First-principles data

Calculations on ScTi$_{4}$N$_{5}$ in R$\bar{3}$m, rhombohedral with r2SCAN yield a formation energy of -1.99 eV per atom.